DFT results

* clean W(110) surface, surface W atom (bonded to 10 W, and to C of the adsorbate; level with the adsorbate-free surface's top heavy atom; one of 4 alike) beside reacted CF3 (split into CF (on W) and 2 × F (on W)), surface coverage 0.88 nm⁻²: RPBE ΔSCF on r2SCAN+rVV10 geometries (remark: its lab check passed, but had no case like this; other products may be lower) core-level W 4f7/2 binding energy (from the Fermi level, calibrated to one measured line) 31.17 eV, core-level W 4f7/2 binding-energy shift (relative to the substrate's own line) -0.23 eV